Simulation summary

free-standing 2H-MoS2 monolayer with W at the S site by r2SCAN+rVV10 (remark: not checked against measurements) → neutral formation energy E_form (μ_W from bcc W, μ_S from α-S) 6.62 eV
Co on W's site beside a vacancy of Se in free-standing monolayer 2H-WSe2 by HSE06 (remark: a hybrid suits the metal reservoir poorly; a lower bound, as the guest's own compounds aren't counted; not checked against measurements) → neutral defect formation energy under W-rich conditions, with μ_Co referenced to hcp Co 3.92 eV, neutral defect formation energy under Se-rich conditions, with μ_Co referenced to hcp Co 2.95 eV
free-standing 2H-WS2 monolayer with Si at the W site by r2SCAN+rVV10 (remark: a lower bound, as the guest's own compounds aren't counted; not checked against measurements) → formation energy in charge state 0, W-rich conditions, with Si in equilibrium with diamond-structure Si 4.16 eV, formation energy in charge state 0, S-rich conditions, with Si in equilibrium with diamond-structure Si 1.61 eV
Sb adatom on free-standing monolayer h-BN by rev-vdW-DF2 (remark: not checked against measurements) → charge-neutral formation energy relative to the elemental solid of Sb 2.75 eV
interstitial vanadium inside the layer in free-standing monolayer 2H-MoSe2 by r2SCAN+rVV10 (remark: not checked against measurements) → E_f(q = 0), μ_V = μ(bcc V) 2.62 eV
free-standing 2H-MoTe2 monolayer with Au at the Te site by HSE06 (remark: a lower bound, as the guest's own compounds aren't counted; not checked against measurements) → E_f (q = 0, Mo-rich, μ_Au = μ(fcc Au)) 1.91 eV, E_f (q = 0, Te-rich, μ_Au = μ(fcc Au)) 2.41 eV
Be_In in free-standing monolayer InSe by HSE06 (remark: a lower bound, as the guest's own compounds aren't counted; not checked against measurements) → neutral defect formation energy under In-rich conditions, with μ_Be referenced to hcp Be 0.97 eV, neutral defect formation energy under Se-rich conditions, with μ_Be referenced to hcp Be -0.32 eV